When the orthorhombic Cu2SiS3(100) surface in Cmc21 (film thickness 16.2 Å) is calculated with r2SCAN meta-GGA, the ionization potential (IP) is 5.20 eV.

When a substitutional P impurity at the Se site (PSe) (next to 1 Rh and 2 Sb) in a sheet of RhSbSe4 (1-in-24 replacement) is calculated with WC, the calculated largest E_g near the Fermi energy is 0.509 eV and the calculated E_gap (HOMO-LUMO) is 0.142 eV.

We ran DFT (PBEsol) on As substituting for Al in Cu2Sb-type MnAlGe in P4/nmm (1 in 8) and found that its substitution energy is 0.71 eV.

When monoclinic ordered RbBe4As0.5P2.5 in P2/m is calculated with DFT (PBEsol), the ρ is 3.022 g/cm^3, the avg. NN distance r_NN is 2.287 angstrom, the cell length a is 6.378 angstrom, the unit-cell parameter b is 3.683 angstrom, the c lattice constant is 11.26 angstrom and the cell angle beta (conventional cell) is 100.9 °.

When a neutral C interstitial in RhPd2In4 in I4/mmm (28-atom cell, from the pure elements) is calculated with r2SCAN meta-GGA, the defect formation enthalpy ΔH_f is 4.05 eV.

We ran DFT (PBEsol) on a substitutional Ni impurity at the Ge site (NiGe) in inverse Heusler Mn2CoGe (1-in-8 replacement) (remark: doubtful) and found that its substitution energy is 0.92 eV.

We ran r2SCAN meta-GGA on the (010) surface of Sr2SiO4 in Fddd (12.7 Å film) and found that its γ_surf is 1.22 J/m2.

We ran MACE-MPA-0 (machine-learned potential) on orthorhombic CdAc2O4 in Fmmm and found that its volume is 17.1 Å3/atom.

When hexagonal Zr4SnC2Se in P-6m2 is calculated with HSE06 hybrid DFT, the calculated energy gap is 0.00 eV.

We ran HSE06 hybrid DFT on the cubic LaYAg2(110) surface in Fm-3m (film thickness 13.0 Å) and found that its calculated energy gap is 0.00 eV.

We ran DFT (PBEsol) on a substitutional P impurity at the B site (PB) in tetragonal LaIr4B4 in P42/n (1-in-16 replacement) and found that its D(E) averaged from about 0.4 eV below to about 0.4 eV above E_F is 0.332 states/eV per atom.

When the (10-10) surface of Fe5Si in P-3m1 (6.8 Å film) is calculated with EV93, the net magnetic moment μ is 1.96 μ_B/atom.

We ran HSE12 on BaTiS4 in C2/c and found that its calculated E_g^dir is 2.677 eV.

We ran HLE16 on the scheelite-type cesium pertechnetate(001) surface in I41/a (film thickness 7.0 Å) and found that its ionization potential (IP) is 8.93 eV.

When a neutral Cl-on-Se antisite in AsSeCl in C2/m (36-atom cell) is calculated with rVV10, the mean outward relaxation of the nearest neighbours around the defect is 0.133 angstrom and the max. displacement of host atoms is 0.365 angstrom.

We ran HSE06 hybrid DFT on LaZr2NbO8 in C2 and found that its calculated largest E_g near the Fermi energy is 5.026 eV and its calculated E_gap (HOMO-LUMO) is 5.026 eV.